r²SCAN gives rhombohedral ZnFe9 in R-3m a modulus of rigidity of 55 GPa and a Young's modulus E of 148 GPa.